Computed values

crystal  symmetry  system  method  remark  result
slab model of the orthorhombic Pca21 ZrO2 (001) surface (free-standing, 6 cation layers)  -  polar axis c, 1×2 cell, with 3 × (F⁻ added on the positive face and O replaced by F on the negative face) per 53 Å² cell  r²SCAN+rVV10  not checked against measurements  bond length averaged over cation layer 1 counting inward from the face toward which the polarization points 2.088 angstrom; bond length averaged over cation layer 2 counting inward from the face toward which the polarization points 2.150 angstrom; bond length averaged over cation layer 3 counting inward from the face toward which the polarization points 2.148 angstrom; bond length averaged over cation layer 4 counting inward from the face toward which the polarization points 2.148 angstrom; bond length averaged over cation layer 5 counting inward from the face toward which the polarization points 2.146 angstrom; bond length averaged over cation layer 6 counting inward from the face toward which the polarization points 2.094 angstrom
amorphous InGaZnO4 generated with a cooling rate of 3 K/ps  -  O atom (bonded to 1 In, 2 Ga and 1 Zn; 2.76 Å from the defect) at an O vacancy holding two H (charge 0; as two H on metals; the missing O was bonded to 3 In and 1 Zn; nearest metals Zn at 1.9 Å, In at 2.2 Å, In at 2.2 Å, In at 2.3 Å and Ga at 3.1 Å)  DFT (r2SCAN)  such values missed their lab check; a learned potential made the glass  ¹⁷O quadrupole coupling C_Q (eQV_zz/h) -2.16 MHz; ηQ 0.71
silicon carbodiimide nitride  Aea2, orthorhombic  Cl interstitial (Cl_i)  DD-RSH-CAM  a lower state may be missing; this method missed its lab check  ε(1+/0) − Ev 2.10 eV; Ec − ε(1+/0) 5.37 eV; ε(0/1-) − Ev 2.71 eV; Ec − ε(0/1-) 4.76 eV
α-yttrium dicarbide  -  -  r²SCAN + Boltzmann transport with electron-phonon scattering  this method missed its lab check on Hall coefficients for a constant mean free path  normal Hall coefficient at 295 K (low field along a, negative for n-type conduction) -2.40 ×10⁻¹⁰ m³/C; initial slope dρ_H/dB of the ordinary Hall resistivity at 295 K for B ∥ c (negative if electron-like) -2.20 ×10⁻¹⁰ m³/C; 295 K ordinary Hall coeff. (low field, avg. over directions, − for electrons, + for holes) -2.34 ×10⁻¹⁰ m³/C; phonon-limited μH at 295 K (from directional averages) 17 cm2/V·s
surface reaction between N(CH3)2* and H2O* giving HN(CH3)2* and OH* on molybdenum (321)  -  -  rev-vdW-DF2  not checked against measurements  reaction energy at infinite separation of the adsorbed species -0.51 eV
reaction Al(iPr-amd)I2* → AlI2* + iPr-amd* on Al-terminated θ-CuAl2(001)  -  iPr-amd: N,N'-diisopropylacetamidinate  optB88-vdW//rev-vdW-DF2  this method puts whole depositions too far uphill  reaction energy at infinite separation of the adsorbed species -0.50 eV
amorphous TiO2 with 4.1 OH per nm²  -  reaction O-H* + SiMe3(NMe2) → O-SiMe3* + HNMe2 (SiMe3(NMe2) = (dimethylamino)trimethylsilane), 1.46 nm² cell, gas at 10 Pa  transition-state theory on r²SCAN+rVV10  this method missed its lab check on sticking probabilities; one patch of a glass that a learned potential made  lg(r_net / s⁻¹) per site, competing pathways excluded, T = 150 °C 4.3; lg(r_net / s⁻¹) per site, competing pathways excluded, T = 250 °C 3.8; lg(r_net / s⁻¹) per site, competing pathways excluded, T = 350 °C 2.9; lg(r_net / s⁻¹) per site, competing pathways excluded, T = 450 °C 2.2
bare Ru(0001) versus amorphous Si3N4 with 4.3 F and 4.3 NH per nm²  -  initial uptake of tricarbonyl(trimethylenemethane)ruthenium with no inhibitor, precursor at 10 Pa  transition-state theory on optB88-vdW//r²SCAN+rVV10 (no better than guessing on published processes)  r2SCAN+rVV10 missed its lab check on sticking probabilities; first steps on ideal surfaces, not a film's selectivity; one patch of a glass that a learned potential made; the slab has a lower form; this approach missed its lab check on selectivity; uptake on Ru(0001) may be too high; uptake on fluorinated Si3N4 may be too low  log10 of the uptake rate on Ru(0001) over that on fluorinated Si3N4 (150 °C) 12.7